Calculated properties

When SiC2N4 (space group Pn-3m) is calculated with MACE-MPA-0 (machine-learned potential), the shear modulus (Hill average) is 7.67 GPa, the Young's modulus (Hill average) is 22.51 GPa, the elastic constant C11 is 121.0 GPa, the elastic constant C12 is 109.4 GPa, the elastic constant C44 is 9.26 GPa and the Poisson's ratio (Hill average) is 0.467. We ran DFT (r2SCAN) on a neutral Mo vacancy in MoIrCo3Ni3 (space group P-4m2) (32-atom cell) and found that its density of states within about 0.4 eV of the Fermi level is 0.971 states/eV per atom, its spin polarisation near the Fermi level is -23.11 %, its net spin moment of the cell is 27.38 μB and its largest spin moment on one atom is 1.963 μB. When a neutral H interstitial defect in michenerite (PdBiTe) (24-atom supercell, referenced to the pure elements) is calculated with r²SCAN+rVV10 (remark: doubtful: it includes the strain energy of another functional's geometry), the defect formation energy is 0.6 eV. When the (100) facet of Cu5In (space group Cmmm) (3.8 Å thick layer) is calculated with EV93 (remark: doubtful), the density of states within about 0.2 eV of the Fermi level is 0.315 states/eV per atom. We ran hybrid DFT (HSE06) on Ge substituting for Ga (site 3 of 3) in Ga3Al3P4As2 (space group Cm) (1 in 9) and found that its calculated widest gap near the Fermi level is 1.300 eV and its calculated gap between filled and empty levels is 0.000 eV. When Ba2SnTe3 (space group P-3m1) is calculated with MACE-MPA-0 (machine-learned potential), the lowest optical phonon at the zone centre (negative if imaginary) is 10.22 cm⁻¹. We ran DFT (r2SCAN) on the (110) facet of Fe5Pt2Pd2Ni (space group P4mm) (3.7 Å thick layer) and found that its net moment is 1.9 μB per atom. When the (001) facet of Mo2VO6 (space group P4_2/mnm) (16.6 Å thick layer) is calculated with DFT (PBEsol), the work function is 4.0 eV. We ran DFT (r2SCAN) on Na5HCl3F (space group Cm) (remark: doubtful) and found that its hole mass (harmonic mean over directions) is 4.066 m_e. When the (110) facet of B2 GdAl (7.6 Å thick layer) is calculated with DFT (r2SCAN), the surface energy is 1.0 J/m². We ran PBE0@PBE on BaSrZr2O6 (space group I-42m) and found that its calculated band gap is 6.2 eV. We ran DFT (r2SCAN) on the neutral Na self-interstitial in CsRbNa2Se2 (space group P4mm) (periodic cell with 24 atoms) and found that its largest shift of a host atom is 0.422 Å. When the (10-10) facet of FrRb2Br3 (space group P-3m1) (4.3 Å thick layer) is calculated with hybrid DFT (HSE06), the electron affinity is 1.7 eV. When Cd5InHg2Zn4S12 (space group P3m1) (large pair separation) is calculated with vdW-DF2 (remark: doubtful: it includes the strain energy of another functional's geometry), the interaction energy of the pair (negative for attraction) is 0.018 eV. When the neutral Ni self-interstitial in RhNi3Se8 (space group P-3m1) (periodic cell with 36 atoms) is calculated with r²SCAN+D3(BJ), the largest shift of a host atom is 0.120 Å. When the (100) facet of TiAl6 (space group C2/m) (4.7 Å thick layer) is calculated with DFT (r2SCAN) (remark: doubtful), the density of states within about 0.2 eV of the Fermi level is 0.561 states/eV per atom.